| formula | symmetry | case | functional | remark | result |
|---|---|---|---|---|---|
| Ti4InC2P | P-6m2 | (11-20) surface, 7.8 Å film | DFT-LDA | - | electronic DOS in a window of about ±0.2 eV centered on the Fermi energy 0.591 states/eV per atom |
| La2Pd4ZnAl3 | C222, orthorhombic | barium-on-lanthanum substitution (Ba_La), on 1 of 8 sublattice sites | PET-OMAD-S (machine-learned potential) | - | substitution energy 0.96 eV |
| Sr3BiO6 | R-3, rhombohedral | - | DFT-LDA | - | electronic DOS in a window of about ±0.4 eV centered on the Fermi energy 0.905 states/eV per atom |
| YNbSi(100) surface | P4/nmm, tetragonal | film thickness 11.9 Å | SOGGA | - | electronic DOS in a window of about ±0.2 eV centered on the Fermi energy 1.026 states/eV per atom |
| WSSe | Pnnm, orthorhombic | isolated sheet, 2-layer | HSE06+D3 | - | cleaving energy 0.39 J/m² |
| TiAg4(100) surface | I4/m, tetragonal | film thickness 16.1 Å | rev-vdW-DF2 | - | electronic DOS in a window of about ±0.2 eV centered on the Fermi energy 0.732 states/eV per atom |
| FeGa2Al6 | P-62m | (10-10) surface, 12.1 Å film | r²SCAN | - | average nearest-neighbor distance 2.518 angstrom; separation of the film's two opposite outermost atomic planes 10.54 angstrom; shortest interatomic distance d_min 2.435 angstrom |
| Cd2Zn5S7 | R3m, rhombohedral | neutral zinc vacancy (V_Zn) (site 1 of 5), 42-atom supercell, elemental reference states | optPBE-vdW | doubtful: it includes the strain energy of another functional's geometry | energy of formation 3.75 eV |